an isolated pair of neutral Mn and Nb atoms, lowest electronic state found, head-on collision, by centre-of-mass energy / scalar-relativistic ωB97M-V (remark: not checked against measurements) / classical turning point at 1000 eV 0.590 angstrom / classical turning point at 3000 eV 0.4089 angstrom
an isolated pair of neutral S and K atoms, lowest electronic state found, head-on collision, by centre-of-mass energy / scalar-relativistic PBE0 (remark: not checked against measurements) / classical turning point at 1 eV 1.885 angstrom / classical turning point at 3 eV 1.762 angstrom / classical turning point at 10 eV 1.517 angstrom / classical turning point at 30 eV 1.232 angstrom / classical turning point at 100 eV 0.959 angstrom / classical turning point at 300 eV 0.694 angstrom
an isolated pair of neutral Co and Te atoms, lowest electronic state found, head-on collision, by centre-of-mass energy / scalar-relativistic ωB97M-V (remark: not checked against measurements) / classical turning point at 1 eV 1.832 angstrom / classical turning point at 3 eV 1.745 angstrom / classical turning point at 10 eV 1.579 angstrom / classical turning point at 30 eV 1.368 angstrom / classical turning point at 100 eV 1.100 angstrom / classical turning point at 300 eV 0.864 angstrom
free pair of neutral gallium and indium atoms, head-on impact, CM-frame energies, lowest electronic state obtained / scalar-relativistic PBE0 (remark: not checked against measurements) / classical turning point at 1 eV 2.001 angstrom / classical turning point at 3 eV 1.862 angstrom / classical turning point at 10 eV 1.631 angstrom / classical turning point at 30 eV 1.384 angstrom / classical turning point at 100 eV 1.116 angstrom / classical turning point at 300 eV 0.882 angstrom
free pair of neutral chromium and cesium atoms, head-on impact, CM-frame energies, lowest electronic state obtained / scalar-relativistic ωB97M-V (remark: not checked against measurements) / classical turning point at 1000 eV 0.618 angstrom / classical turning point at 3000 eV 0.4412 angstrom
free pair of neutral oxygen and palladium atoms, head-on impact, CM-frame energies, lowest electronic state obtained / scalar-relativistic PBE0 (remark: not checked against measurements) / classical turning point at 1 eV 1.434 angstrom / classical turning point at 3 eV 1.369 angstrom / classical turning point at 10 eV 1.237 angstrom / classical turning point at 30 eV 1.064 angstrom / classical turning point at 100 eV 0.842 angstrom / classical turning point at 300 eV 0.647 angstrom
an isolated pair of neutral Fe and Xe atoms, lowest electronic state found, head-on collision, by centre-of-mass energy / scalar-relativistic Hartree-Fock (remark: not checked against measurements) / classical turning point at 1000 eV 0.624 angstrom / classical turning point at 3000 eV 0.4481 angstrom
free pair of neutral argon and molybdenum atoms, head-on impact, CM-frame energies, lowest electronic state obtained / scalar-relativistic MP2 (remark: not checked against measurements) / classical turning point at 1 eV 2.335 angstrom / classical turning point at 3 eV 2.017 angstrom / classical turning point at 10 eV 1.652 angstrom / classical turning point at 30 eV 1.359 angstrom / classical turning point at 100 eV 1.051 angstrom / classical turning point at 300 eV 0.807 angstrom
an isolated pair of neutral H and Cu atoms, lowest electronic state found, head-on collision, by centre-of-mass energy / scalar-relativistic LDA (remark: not checked against measurements) / classical turning point at 1 eV 0.953 angstrom / classical turning point at 3 eV 0.892 angstrom / classical turning point at 10 eV 0.762 angstrom / classical turning point at 30 eV 0.598 angstrom / classical turning point at 100 eV 0.4184 angstrom / classical turning point at 300 eV 0.2813 angstrom
free pair of neutral fluorine and gallium atoms, head-on impact, CM-frame energies, lowest electronic state obtained / scalar-relativistic r2SCAN (remark: not checked against measurements) / classical turning point at 1000 eV 0.4079 angstrom / classical turning point at 3000 eV 0.2651 angstrom
free pair of neutral fluorine and lead atoms, head-on impact, CM-frame energies, lowest electronic state obtained / scalar-relativistic LDA (remark: not checked against measurements; lacks spin-orbit coupling, which matters here) / classical turning point at 1 eV 1.511 angstrom / classical turning point at 3 eV 1.467 angstrom / classical turning point at 10 eV 1.361 angstrom / classical turning point at 30 eV 1.202 angstrom / classical turning point at 100 eV 0.971 angstrom
free pair of neutral beryllium and rubidium atoms, head-on impact, CM-frame energies, lowest electronic state obtained / scalar-relativistic CCSD(T) (remark: not checked against measurements) / classical turning point at 1 eV 2.484 angstrom / classical turning point at 3 eV 1.975 angstrom / classical turning point at 10 eV 1.441 angstrom / classical turning point at 30 eV 1.107 angstrom / classical turning point at 100 eV 0.787 angstrom / classical turning point at 300 eV 0.539 angstrom
free pair of neutral oxygen and sulfur atoms, head-on impact, CM-frame energies, lowest electronic state obtained / scalar-relativistic ωB97M-V (remark: not checked against measurements) / classical turning point at 1000 eV 0.3301 angstrom / classical turning point at 3000 eV 0.1997 angstrom
free pair of neutral aluminum and mercury atoms, head-on impact, CM-frame energies, lowest electronic state obtained / scalar-relativistic Hartree-Fock (remark: not checked against measurements) / classical turning point at 1000 eV 0.572 angstrom / classical turning point at 3000 eV 0.3979 angstrom
free pair of neutral beryllium and silicon atoms, head-on impact, CM-frame energies, lowest electronic state obtained / scalar-relativistic PBE0 (remark: not checked against measurements) / classical turning point at 1 eV 1.580 angstrom / classical turning point at 3 eV 1.467 angstrom / classical turning point at 10 eV 1.226 angstrom / classical turning point at 30 eV 0.910 angstrom / classical turning point at 100 eV 0.621 angstrom / classical turning point at 300 eV 0.4233 angstrom
free pair of neutral sulfur and iron atoms, head-on impact, CM-frame energies, lowest electronic state obtained / scalar-relativistic LDA (remark: not checked against measurements) / classical turning point at 1 eV 1.467 angstrom / classical turning point at 3 eV 1.417 angstrom / classical turning point at 10 eV 1.293 angstrom / classical turning point at 30 eV 1.112 angstrom / classical turning point at 100 eV 0.876 angstrom / classical turning point at 300 eV 0.683 angstrom